Simulation summary

1. P on Si's site with added H near the interface of nitrided SiO2 on the polar faces of 4H-SiC, 5.8 Å inside 4H-SiC at interface 1 with nitrided SiO2 (Si face, (0001)): DFT-r2SCAN (remark: one site in one model; this method missed its lab check) P-H bond distance, charge state 0 1.624 Å, harmonic P-H bond-stretching frequency, q = 0 1492 cm-1, anharmonic P-H stretch vibration wavenumber, q = 0 1504 cm-1, harmonic ω(P-D) at charge state 0 1072 cm-1, anharmonic P-D LVM wavenumber, q = 0 1079 cm-1